DFT (PBEsol) run on a-SiO2 (4.1 OH/nm²), band of the C-C stretch of CH3 bonded to C (mixed with the C-C stretch of CH2 bonded to C and Si; one mode per cell) at the reacting site after the step O-H* + O-Si(nPr)Cl2* → (O)2Si(nPr)Cl* + HCl (earlier: Si(nPr)Cl3 binds at O-H and loses Cl as HCl), 1.5 nm² cell (remark: not checked against measurements; one small patch, and a learned potential made the glass; the product may have lower forms) finished: infrared intensity (per cell, field normal to the surface) = 0.6 km/mol